Calculated properties

According to r2SCAN + SOC, Mg3MnCo8 (R3m) has an orbital moments (spins along c, Mn) of 0.018 μB and an orbital moments (spins along a, Mn) of 0.018 μB.
According to r2SCAN + SOC, Ba2LaO6Ru (R-3) has an orbital moments (spins along [0.57 −0.08 1], Ru) of -0.018 μB, an orbital moments (spins along [0.57 −0.08 1], O) of 0.004 μB, an orbital moments (spins along [1 −0.39 −0.13], Ru) of -0.017 μB and an orbital moments (spins along [1 −0.39 −0.13], O) of 0.004 μB.
According to r2SCAN + SOC, manganese(III) orthophosphate (C2/c) has an orbital moments (spins along [1 0 −0.81], Mn) of -0.023 μB and an orbital moments (spins along [1 0 0.81], Mn) of -0.005 μB.
According to r2SCAN + SOC, CoIr4P3Y2 (P-4m2) has an orbital moments (spins along c, Y) of -0.008 μB and an orbital moments (spins along a, Y) of -0.005 μB.
At the r2SCAN + SOC level, GaMnPtRh (I-4m2) shows an orbital moments (spins along c, Mn) of 0.032 μB and an orbital moments (spins along a, Mn) of 0.026 μB.
According to r2SCAN + SOC, AlFeIrV (F-43m) has an orbital moments (spins along c, Fe) of 0.036 μB, an orbital moments (spins along c, Ir) of 0.022 μB, an orbital moments (spins along a, Fe) of 0.026 μB and an orbital moments (spins along a, Ir) of 0.010 μB.
According to r2SCAN + SOC, Zr3Mn2Cu (P4/mmm) has an orbital moments (spins along c, Mn) of -0.008 μB and an orbital moments (spins along a, Mn) of -0.001 μB.
According to r2SCAN + SOC, As2Fe12Ge3 (R32) has an orbital moments (spins along c, Ge) of -0.002 μB and an orbital moments (spins along a, Ge) of -0.001 μB.
At the r2SCAN + SOC level, B2MnV2 (Immm) shows an orbital moments (spins along a, Mn) of 0.008 μB and an orbital moments (spins along c, Mn) of 0.002 μB.
At the r2SCAN + SOC level, Ti2FeB2 (Cmmm) shows an orbital moments (spins along c, Fe) of 0.024 μB and an orbital moments (spins along a, Fe) of 0.026 μB.
According to r2SCAN + SOC, Y2CoAl3 (P63/mmc) has an orbital moments (spins along c, Y) of -0.002 μB and an orbital moments (spins along a, Y) of 0.002 μB.
According to r2SCAN + SOC, Ni4PtV (P21/m) has an orbital moments (spins along [1 0 0.54], V) of -0.001 μB, an orbital moments (spins along [1 0 0.54], Pt) of 0.036 μB and an orbital moments (spins along b, Pt) of 0.039 μB.